At the HSE06 on r2SCAN geometries level, an O atom (bonded to 3 Ga; 2.94 Å from the defect) at an O vacancy holding one H (charge +1; as H on metal; the missing O was bonded to 1 Ga and 2 Zn; nearest metals Ga at 1.8 Å, Zn at 2.1 Å, Zn at 2.8 Å, In at 3.1 Å and Ga at 3.7 Å) in reduced-density amorphous InGaZnO4 (ρ = 4.75 g cm⁻³) (remark: such values missed their lab check; a learned potential made the glass) shows a nuclear quadrupole coupling constant C_Q of ¹⁷O of 5.48 MHz.